First-principles data

freestanding anatase-phase (I41/amd) TiO<sub>2</sub> nanosheet with (101) faces and 6 cation layers, 2×1 cell, bare, doped with 1 Zn for Ti and 1 O vacancy per 39 Å² cell, dopants in the middle layers by one-shot HSE06 on r²SCAN+rVV10 orbitals and geometries (remark: not checked against measurements; one-shot gaps come out too wide in this compound; the k-mesh can miss a band edge) -> electron affinity of the surface with the higher vacuum level 4.13 eV, electron affinity E<sub>ea</sub> of the termination with the lower vacuum energy 4.04 eV, calculated band gap E<sub>g</sub> (counting any surface states) 4.3 eV
freestanding (110)-oriented tetragonal HfO<sub>2</sub> (P42/nmc) thin film with a thickness of 8 cation layers, indexed on a 3.6 × 3.6 × 5.2 Å cell, in-plane lattice relaxed, with areas as cut, bare by one-shot HSE06 on r²SCAN+rVV10 orbitals and geometries (remark: not checked against measurements; the k-mesh can miss a band edge) -> electron affinity from the bulk band edge for the surface with the higher vacuum level 2.78 eV, electron affinity (EA) based on the bulk conduction band edge, on the side where the vacuum level is lower 2.69 eV
a free-standing (100) film of 6 cation layers cut from cubic (fluorite, Fm-3m) CeO2, with 3 HF taken up on each face per 29 Å² cell by one-shot HSE06 on r²SCAN+rVV10 orbitals and geometries (remark: not checked against measurements; some molecules are loosely bound and turn easily; sensitive to the arrangement of H; one-shot gaps come out too wide in this compound; the k-mesh can miss a band edge) -> electron affinity referenced to the mean vacuum level of the two surfaces 3.83 eV, calculated band gap E<sub>g</sub> (counting any surface states) 4.5 eV
freestanding (101)-oriented ZrO<sub>2</sub> thin film 5 cation layers thick, cut from the ferroelectric orthorhombic Pca2_1 phase, polar axis c, bare by one-shot HSE06 on r²SCAN+rVV10 orbitals and geometries (remark: not checked against measurements; it may have no barrier to the lower form; only metastable; the k-mesh can miss a band edge) -> electron affinity (EA) based on the bulk conduction band edge, on the face with positive polarisation charge 0.93 eV, depth of the bulk conduction band minimum below the vacuum level of the negative polar face 2.32 eV